{"formula": "Ni5Pd", "sg": "Cmmm", "xc": "DFT (r2SCAN)", "D(EF) [per eV per atom]": 1.23}